Simulation summary

Q: What does DFT (PBEsol) give for GaNaTe₂ [I4/mcm]?
A: The C44 is 11.40 GPa and the ν (Hill average) is 0.320.

Task: estimate the PET-OMat-S (machine-learned potential) result for Hg₄Te₃S [P-43m].
Answer: heat of formation -0.14 eV per atom

Task: estimate the DFT (PBEsol) result for Co substituting for Li in Li6MgCl8 [I4/mmm] (1 in 12).
Answer: cell length a 7.162 Å, lattice parameter c 10.12 Å, mean dopant-site bond length (CN = 6) 2.476 Å and change in average atomic volume -1.169 %

Q: What does PET-OMat-S+D3(BJ) (machine-learned potential) give for Al3As2Sb [P3m1]?
A: The volume is 24.8 A^3/atom.

Q: What does DFT-LDA give for the (0001) surface of alpha-quartz GeO2 [P3221] (9.6 Å film)?
A: The E_vac − E_CBM is 5.03 eV.

Task: estimate the DFT (PBE) result for a neutral Zr-on-Nb antisite in ZrNbN2 [P-6m2] (36-atom cell).
Answer: density of states within about 0.4 eV of the Fermi energy 0.382 states/eV per atom

Task: estimate the optB88-vdW result for a (001) slab of maslovite (BiPtTe) (thickness t = 6.8 Å).
Answer: E_vac − E_CBM 4.30 eV

Q: What does SevenNet-0 (machine-learned potential) give for TiZrO₄ [Pmma]?
A: The heat of formation is -3.20 eV per atom.
As measured, TiZrO4 (Pbcn) has a formation enthalpy of -2024.1 kJ/mol (298 K).

Q: What does AM05 give for NbHfCN [R3m]?
A: The density of states within about 0.4 eV of the Fermi energy is 0.326 states/eV per atom.

Task: estimate the WC result for a (001) slab of β-tin Si (thickness t = 7.9 Å) (remark: doubtful: it includes the strain energy of another functional's geometry).
Answer: γ_surf 1.05 J/m^2
In the lab, Si (Fd-3m) shows a surface energy of 1.24 J/m² (single crystal, solid-vapour).

Task: estimate the rev-vdW-DF2 result for a neutral vacancy on the Sn sublattice (V_{Sn}) (site 2 of 2) in Sn₃GeO₈ [Cmmm] (calculated in a cell of 24 atoms).
Answer: theoretical maximum bandgap in the neighbourhood of the Fermi energy 1.299 eV and theoretical energy gap between occupied and unoccupied states 0.000 eV

Q: What does HSE06 hybrid DFT give for ScInO3 [R-3]?
A: The theoretical E_gap is 4.92 eV.

Q: What does PW91 give for an isolated sheet of SnTiS₂Te₂ (remark: doubtful)?
A: The work function is 5.51 eV.

Q: What does DFT (PBEsol) give for AlGa₂InAs₄ [Cm] (remark: doubtful: the gap is so narrow that the bands may be crossed or inverted)?
A: The theoretical E_gap is 0.05 eV.

Task: estimate the RPBE result for the (010) surface of Si2N2O [Cmc21] (8.2 Å film) (remark: doubtful: it includes the strain energy of another functional's geometry).
Answer: γ_surf 1.85 J/m^2

Task: estimate the DFT (PBEsol) result for a (010) slab of CuCoV [Imm2] (thickness t = 14.0 Å).
Answer: theoretical E_gap 0.00 eV